Calculations on ordered ZnSe₀.₇₅S₀.₂₅ [R3m] with r2SCAN yield a donor level depth E_C − E_D (hydrogenic model) of 24.6 meV, a donor Bohr radius of 31.4 Å and a static dielectric constant for point-charge screening of 9.3.
Calculations on Cs₂BaNb₂O₇ [C2/m] with r2SCAN yield a donor level depth E_C − E_D (hydrogenic model) of 52.2 meV, a donor Bohr radius of 5.03 Å and a static dielectric constant for point-charge screening of 28.9.
Calculations on orthorhombic MgSiN2 [Pna21] with r2SCAN yield a donor level depth E_C − E_D (hydrogenic model) of 83.9 meV, a donor Bohr radius of 10.3 Å and a static dielectric constant for point-charge screening of 8.3.
With r2SCAN, we obtain for SrLaCuS3 [Cmcm] a donor level depth E_C − E_D (hydrogenic model) of 78.7 meV, a donor Bohr radius of 6.8 Å and a static dielectric constant for point-charge screening of 13.8.